r2SCAN gives UIrB<sub>3</sub> (uranium iridium boride) in P6<sub>3</sub>/mmc, No. 194 a formation energy of -0.6 eV/atom.